DFT results

r2SCAN-D4//PBE0-D3(BJ) predicts that the gas-phase reaction Al(CH3CH(CH2)CH3)I2 → AlHI2 + CH3C(CH2)CH3 (remark: the same calculation in ωB97M-V missed its lab check on main-group barriers; the saddle lies below the separated products) has an activation enthalpy at 298 K (one step) of 92.9 kJ/mol.